DFT results

With DFT-r2SCAN, we obtain for Pt2 Ru1 V1 [Pmmn] a states at Fermi level with spin-orbit coupling of 0.63 per eV per atom and a cohesive energy with spin-orbit coupling of 5.67 eV/atom.
Calculations on Ta3 Zr4 [I4/mmm] with DFT-r2SCAN yield a states at Fermi level with spin-orbit coupling of 1.42 per eV per atom and a cohesive energy with spin-orbit coupling of 6.28 eV/atom.
Calculations on Pt5 Ru1 [C2/m] with DFT-r2SCAN yield a states at Fermi level with spin-orbit coupling of 1.38 per eV per atom and a cohesive energy with spin-orbit coupling of 5.29 eV/atom.
With DFT-r2SCAN, we obtain for Au8 Ba1 Zn4 [I4/mmm] a states at Fermi level with spin-orbit coupling of 0.30 per eV per atom.
With DFT-r2SCAN, we obtain for ordered LiMg₀.₅Hg₂Cd₀.₅ [R3̄m] a states at Fermi level with spin-orbit coupling of 0.26 per eV per atom.
Calculations on Co1 Pd1 Sb6 [C2/m] with r²SCAN+rVV10 yield a states at Fermi level with spin-orbit coupling of 0.41 per eV per atom.
With DFT-r2SCAN, we obtain for Hg1 Na2 O6 Pu1 [Pnnm] a states at Fermi level with spin-orbit coupling of 0.42 per eV per atom.
With DFT-r2SCAN, we obtain for Li4Sc3US8 [R-3m] a states at Fermi level with spin-orbit coupling of 0.12 per eV per atom.
Calculations on Ir2 La6 Pt1 [P3̄1m] with DFT-r2SCAN yield a states at Fermi level with spin-orbit coupling of 0.80 per eV per atom and a cohesive energy with spin-orbit coupling of 5.26 eV/atom.
Calculations on Cu1 Hf1 Zn2 [Cmcm] with DFT-r2SCAN yield a states at Fermi level with spin-orbit coupling of 0.43 per eV per atom and a cohesive energy with spin-orbit coupling of 3.44 eV/atom.
Calculations on Al6 Au12 Mg1 [R3̄] with DFT-r2SCAN yield a states at Fermi level with spin-orbit coupling of 0.29 per eV per atom.
With DFT-r2SCAN, we obtain for La3IrAu [Pnma] a states at Fermi level with spin-orbit coupling of 0.98 per eV per atom.
Calculations on Sr2RhHfO6 [C2/m] with DFT-r2SCAN yield a states at Fermi level with spin-orbit coupling of 0.39 per eV per atom.
Calculations on Ag5 Pd4 Pt1 [P1̄] with DFT-r2SCAN yield a states at Fermi level with spin-orbit coupling of 0.50 per eV per atom.
With DFT-r2SCAN, we obtain for N2 Sc9 Sn3 [P3̄m1] a states at Fermi level with spin-orbit coupling of 0.63 per eV per atom.
With DFT-r2SCAN, we obtain for Au2 La1 Mg2 Zn2 [R3̄m] a states at Fermi level with spin-orbit coupling of 0.65 per eV per atom.